* Li2FeP2O7 (P21, #4): r2SCAN+U shifted to the HSE06 gap n(589 nm) nearly ⊥ ab 1.61, refractive index at 589 nm for light polarized at 6° to a 1.62, index of refraction for b-polarized light (589 nm) 1.63
* La2Ni3RuSn4 (P-4m2, #115): DFT-r2SCAN unsigned quadrupole coupling constant (QCC) of Ru 39.3 MHz, maximum ruthenium nuclear quadrupole resonance (NQR) frequency 11.8 MHz
* Sr2CuPoO6 (I4/m, #87): r2SCAN shifted to the HSE06 gap static index of refraction (electronic only) 2.92, clamped-ion dielectric permittivity ε(∞) 8.52, real part of the complex refractive index at 589 nm 2.05, Δn (long-wavelength limit) 0.998, Δn(589 nm) 1.576, direct absorption edge (α = 1 μm⁻¹) 1.32 eV
* Li2CoGeS4 (Pc, #7): DFT-r2SCAN modulus of rigidity 21.2 GPa, Young's modulus E 55.0 GPa, transverse contraction ratio 0.30, density ρ 2.86 g cm⁻³, inverse volume compressibility 45.4 GPa, universal anisotropic index 0.24 [experiment: Li2CoGeS4 (orthorhombic): density 2.872 g/cm³ (calculated from lattice parameters)]
* CsTlGeS3 (P-1): r2SCAN+rVV10 Ge–S nearest-neighbor distance 2.17 Å, Tl–S nearest-neighbor distance 2.94 Å, Cs–S nearest-neighbor distance 3.47 Å
* CaPTe3 (P21/c, #14): r2SCAN+rVV10 E_f -0.7 eV/atom
* orthorhombic acetic acid (C2H4O2): r2SCAN+rVV10 hole effective mass along c 4.6 m_0, effective mass of holes in the b direction 9.6 m_0, hole effective mass along the a axis 45 m_0
* Y2NiAl4Ge2 (I4/mmm, #139): DFT-r2SCAN E_f -0.7 eV/atom